Simulation summary

SevenNet-l3i5 (machine-learned potential) run on CoCr₈ [I4/mmm, #139] finished: V/N = 11.5 Å³/atom
optB88-vdW run on MoNi₂Ru₂ [Fmm2, #42] finished: V/N = 13.1 Å³/atom
GGA-PBEsol run on CoFeGaRh [F4̄3m, #216] finished: V/N = 12.3 Å³/atom
HSE run on N₂NbTa₃Zr₂ [P4mm, #99] finished: V/N = 15.3 Å³/atom
GGA-PBEsol run on CuTiW [P4/nmm, #129] finished: V/N = 14.3 Å³/atom
GGA-PBEsol run on Be₂Hf [P6/mmm, #191] finished: V/N = 12.8 Å³/atom
PET-OMAD-S+D3(BJ) (machine-learned potential) run on Cd₄MgS₂Te₃ [R3m, #160] finished: V/N = 28.8 Å³/atom
PET-OMat-S (machine-learned potential) run on CoNi₃Si₄Y₂ [P4̄m2, #115] finished: V/N = 14.8 Å³/atom
GGA-PBEsol run on Co₃Ge₄La₄N₄Pd [I4̄2m, #121] finished: V/N = 15.9 Å³/atom
LDA run on Y3PSb2 [Fmmm] finished: V/N = 25.6 Å³/atom
PET-OMAD-S (machine-learned potential) run on InPbRu [Imma, #74] finished: V/N = 22.0 Å³/atom
GGA-PBEsol run on Mg₂MnO₆Pb [R3, #146] finished: V/N = 10.8 Å³/atom